Calculated properties

| Compound | Case | Method | Remark | ΔE_FS of an interstitial solute, bulk CoSi2 site to Si3N4 fracture surface (negative if bound) [eV] |
|---|---|---|---|---|
| interstitial O at the coincidence interface of Si-terminated CoSi2(111) with β-Si3N4(0001) | one solute atom per 0.49 nm², matched at 4:1 surface cells, rotated by 0°, Si3N4 strained by -1.2% and -1.2% | r²SCAN | not checked against measurements; an idealized interface, with no sites tried inside the Si3N4; the fracture surfaces are metastable; includes a transfer of charge that parted faces wouldn't have | 0.01 |